Sr2Au4ZnGe3 (P-4m2, no. 115)
functional: r²SCAN+D3(BJ)-ATM
average DOS within approximately ±0.4 eV of the Fermi level: 0.385 states/eV per atom

VMoSb4 (Cm), Bi substituting for Sb (next to 2 Mo, 3 Sb and 1 V), 1 in 24
functional: hybrid DFT (HSE06)
average DOS within approximately ±0.4 eV of the Fermi level: 0.317 states/eV per atom

La8As3Se5 (R-3m, no. 166), neutral La vacancy (VLa) (next to 2 As and 4 Se), 32-atom host supercell
functional: DFT (LDA)
average DOS within approximately ±0.4 eV of the Fermi level: 0.362 states/eV per atom

LaRhNiSnAs (P4/nmm, no. 129), neutral antisite As on the Rh sublattice (AsRh), 30-atom host supercell
functional: hybrid DFT (HSE06)
average DOS within approximately ±0.4 eV of the Fermi level: 0.372 states/eV per atom

Y4Co4InGa (P4/m, no. 83)
functional: hybrid DFT (HSE06)
remark: doubtful: it relaxed to a cell whose proportions differ from the given one's by over 8%
average DOS within approximately ±0.4 eV of the Fermi level: 0.363 states/eV per atom
spin polarization near EF: 12.68 %
VRH shear modulus G: 41.85 GPa
polycrystalline Young's modulus (Hill): 103.0 GPa
largest single-site spin moment (m_max): 1.813 μB
ν_VRH: 0.231

LaPd9In2 (P4/mmm, no. 123), neutral antisite La on the In sublattice (LaIn), 24-atom host supercell
functional: DFT (r2SCAN)
average DOS within approximately ±0.4 eV of the Fermi level: 0.452 states/eV per atom

L12 Ni3Sn, W at the Sn position (WSn), substituted fraction x = 1/8
functional: rev-vdW-DF2
average DOS within approximately ±0.4 eV of the Fermi level: 0.582 states/eV per atom

Ni2Pt2Al5Si3 (Fmm2, no. 42)
functional: DFT (r2SCAN)
average DOS within approximately ±0.4 eV of the Fermi level: 0.306 states/eV per atom
alloy formation enthalpy from the P4/mmm parent compounds NiPtAl4 and NiPtSi4: -96.29 meV per atom